Relaxed structures from a DFT study of the aqueous cleavage of the Si-N bond of Si(NHSiH3)2(NH2)-NH2 (a cluster model of silicon nitride) by HF with HCl; 3 further explicit waters, its parts already together

They can include metastable forms and fragments. Learned potentials proposed many of the starting structures.

The reactants' complex (1 Cl, 1 F, 20 H, 4 N, 3 O and 3 Si atoms, singlet), relaxed in B3LYP-D4 in a continuum of water:
32
pbc="F F F"
N -0.385 0.976 0.997
Si -0.372 0.123 -0.597
N 0.22 1.072 -1.853
Si -0.596 2.215 -2.893
N -1.916 -0.499 -0.812
Si -2.777 -0.998 -2.243
N 0.869 -1.15 -0.275
F 1.948 1.304 2.069
Cl -2.511 -0.919 2.444
O 2.004 -0.782 3.626
O 3.308 0.127 0.209
O 0.299 -2.343 2.154
H 0.589 1.122 1.447
H -0.808 1.909 0.909
H 1.235 1.031 -1.986
H -2.028 2.194 -2.521
H -0.434 1.832 -4.316
H -0.042 3.577 -2.699
H -2.388 -0.714 0.082
H -1.915 -0.699 -3.409
H -3.07 -2.451 -2.195
H -4.057 -0.26 -2.364
H 0.667 -1.677 0.626
H 1.838 -0.741 -0.174
H -0.984 0.454 1.68
H 1.673 -0.527 4.5
H 0.912 -1.846 -1.03
H 1.993 0.055 3.084
H 3.562 0.762 -0.478
H 2.884 0.668 0.932
H 0.891 -1.816 2.749
H -0.606 -2.001 2.336

The products' complex (1 Cl, 1 F, 20 H, 4 N, 3 O and 3 Si atoms, singlet), relaxed in B3LYP-D4 in a continuum of water:
32
pbc="F F F"
N -1.606 -0.266 -1.058
Si -1.026 0.097 0.795
N -2.549 -0.487 1.388
Si -3.039 -0.572 3.041
N 0.369 -0.906 0.602
Si 1.511 -1.29 1.837
N 1.335 2.079 -1.438
F -0.554 0.497 2.418
Cl 1.911 -2.129 -2.289
O 0.296 0.277 -3.334
O -0.895 1.719 0.312
O 3.413 0.228 -0.869
H -2.468 0.242 -1.276
H -1.81 -1.259 -1.206
H -3.23 -0.852 0.725
H -3.134 0.755 3.705
H -4.4 -1.176 3.056
H -2.161 -1.426 3.882
H 0.596 -1.305 -0.313
H 2.479 -2.263 1.266
H 0.886 -1.931 3.024
H 2.291 -0.124 2.333
H 2.15 1.506 -1.125
H 0.975 1.648 -2.312
H 1.622 3.048 -1.604
H -0.929 -0.001 -1.791
H -0.721 2.316 1.055
H 0.83 -0.532 -3.13
H 0.058 0.213 -4.271
H 0.57 2.044 -0.732
H 4.225 0.405 -1.367
H 3.005 -0.553 -1.319

An intermediate (1 Cl, 1 F, 20 H, 4 N, 3 O and 3 Si atoms, singlet), relaxed in B3LYP-D4 in a continuum of water:
32
pbc="F F F"
N 0.697 1.125 0.007
Si 0.129 -0.387 0.928
N -1.557 -0.485 1.255
Si -2.387 0.181 2.622
N 1.372 -1.511 1.319
Si 2.31 -1.547 2.776
N -0.139 -1.237 -0.824
F 0.389 0.47 2.397
Cl -2.411 0.104 -2.788
O 2.07 0.163 -2.326
O -1.641 2.481 -0.917
O 0.248 0.975 -4.19
H -0.125 1.679 -0.329
H 1.278 0.905 -0.828
H -2.161 -0.955 0.583
H -1.943 -0.396 3.916
H -3.826 -0.144 2.443
H -2.257 1.658 2.715
H 1.579 -2.261 0.661
H 3.137 -0.328 2.963
H 3.226 -2.713 2.662
H 1.484 -1.727 3.997
H -0.432 -2.213 -0.718
H -0.866 -0.782 -1.41
H 0.718 -1.245 -1.391
H 1.243 1.747 0.611
H 2.954 0.492 -2.544
H 1.481 0.463 -3.064
H -2.272 2.524 -0.182
H -1.985 1.763 -1.502
H -0.615 0.692 -3.801
H 0.3 0.512 -5.04

An intermediate (1 Cl, 1 F, 20 H, 4 N, 3 O and 3 Si atoms, singlet), relaxed in B3LYP-D4 in a continuum of water:
32
pbc="F F F"
N -1.467 -1.513 -1.599
Si -0.214 -0.285 -0.67
N 1.066 -0.813 -1.685
Si 2.527 0.005 -2.154
N -0.681 -0.885 0.868
Si -1.647 -2.209 1.437
N -1.213 1.13 -1.315
F -2.49 2.31 0.562
Cl 0.366 0.623 3.905
O -0.198 2.679 1.591
O 0.902 0.995 0.064
O 2.568 0.065 1.807
H -2.451 -1.421 -1.317
H -1.454 -1.35 -2.613
H 0.913 -1.673 -2.21
H 2.259 1.375 -2.659
H 3.124 -0.801 -3.247
H 3.516 0.112 -1.053
H -0.288 -0.368 1.663
H -3.094 -2.014 1.15
H -1.25 -3.482 0.78
H -1.449 -2.319 2.899
H -1.876 0.898 -2.061
H -0.605 1.862 -1.702
H -1.795 1.616 -0.525
H -1.221 -2.504 -1.484
H -0.123 2.149 2.419
H 0.464 1.751 0.646
H 1.63 0.622 0.673
H -1.159 2.595 1.291
H 1.988 0.229 2.595
H 3.351 0.622 1.942

An intermediate (1 Cl, 1 F, 20 H, 4 N, 3 O and 3 Si atoms, singlet), relaxed in B3LYP-D4 in a continuum of water:
32
pbc="F F F"
N 1.244 -0.635 1.193
Si 0.448 0.245 -0.384
N 0.274 1.723 0.499
Si -0.199 3.343 0.108
N 1.842 -0.129 -1.338
Si 2.399 0.314 -2.918
N -0.488 1.047 -1.967
F -0.67 -0.082 3.441
Cl 0.15 -3.671 0.39
O -2.403 -0.738 1.907
O -0.833 -0.84 -0.352
O -2.4 -3.428 2.194
H 2.192 -0.313 1.414
H 0.676 -0.484 2.04
H 0.584 1.668 1.469
H 0.539 3.859 -1.076
H -1.647 3.446 -0.219
H 0.095 4.193 1.284
H 2.546 -0.683 -0.849
H 1.574 -0.291 -3.998
H 3.796 -0.16 -3.053
H 2.349 1.786 -3.121
H -1.45 1.297 -1.714
H -0.083 1.875 -2.417
H -0.595 0.339 -2.702
H 1.284 -1.658 1.064
H -2.509 -1.719 2.038
H -1.437 -0.354 2.804
H -1.95 -0.67 1.031
H -0.59 -1.78 -0.154
H -3.129 -3.898 1.76
H -1.61 -3.6 1.624

An intermediate (1 Cl, 1 F, 20 H, 4 N, 3 O and 3 Si atoms, singlet), relaxed in B3LYP-D4 in a continuum of water:
32
pbc="F F F"
N 0.544 1.078 1.28
Si 0.036 -0.445 0.352
N -0.891 -1.565 1.256
Si -2.529 -1.586 1.838
N -1.522 0.546 -0.318
Si -2.394 -0.238 -1.706
N 1.724 -1.246 0.913
F 1.986 2.511 -0.331
Cl 3.025 -1.665 -2.386
O -0.306 2.854 -1.513
O 0.46 -0.542 -1.23
O 3.747 0.543 -0.23
H 1.16 1.711 0.658
H 1.089 0.88 2.126
H -0.353 -2.34 1.647
H -3.505 -1.612 0.719
H -2.832 -0.373 2.641
H -2.69 -2.798 2.67
H -1.128 1.435 -0.716
H -3.819 0.129 -1.562
H -1.833 0.333 -2.944
H -2.223 -1.699 -1.638
H 2.535 -0.659 0.628
H 1.873 -2.164 0.479
H 1.801 -1.391 1.926
H -0.247 1.655 1.588
H -2.177 0.866 0.407
H -0.227 2.666 -2.46
H 1.302 -0.956 -1.561
H 0.621 2.779 -1.152
H 3.64 -0.017 -1.029
H 3.13 1.309 -0.354

An intermediate (1 Cl, 1 F, 20 H, 4 N, 3 O and 3 Si atoms, singlet), relaxed in B3LYP-D4 in a continuum of water:
32
pbc="F F F"
N -0.213 -1.322 1.515
Si -0.037 -0.609 -0.317
N 0.194 -2.227 -1.02
Si -1.022 -3.297 -1.58
N -0.438 1.156 0.469
Si -2.152 1.644 0.702
N -0.011 0.279 -2.065
F -1.742 -0.783 -0.488
Cl 0.74 3.463 -1.463
O 1.204 1.841 2.832
O 1.632 -0.25 -0.05
O 2.808 2.12 0.581
H 0.134 -0.715 2.263
H -1.181 -1.564 1.75
H 1.143 -2.591 -1.076
H -1.844 -2.741 -2.692
H -1.985 -3.729 -0.527
H -0.353 -4.525 -2.094
H 0.002 1.898 -0.115
H -2.118 2.978 1.347
H -2.807 1.749 -0.615
H -2.815 0.681 1.601
H 0.262 1.277 -2.057
H -0.918 0.22 -2.537
H 0.659 -0.203 -2.669
H 0.323 -2.192 1.577
H 2.469 1.224 0.331
H 1.574 1.11 3.348
H 0.067 1.263 1.369
H 2.258 -0.879 -0.431
H 2.296 2.71 -0.014
H 1.873 2.014 2.125
